DFT results

According to ωB97M-V//r2SCAN+rVV10, the etch step (*O)SiF3 + Cl2(g) → *OCl + SiClF3(g) (Cl2 breaking the last Si-O back bond; once the site has reacted with 1 HF) on α-quartz SiO2(0001) with 9.7 F per nm² (1.44 nm² cell) (remark: not checked against measurements) has an adsorption energy of the unreacted molecule (negative = exothermic) of -0.23 eV, an overall reaction energy, separated reactants to separated products of 1.51 eV, a reaction energy to the adsorbed products, referenced to the separated reactants, excluding desorption of 1.29 eV and an E_des of the gaseous product of 0.23 eV.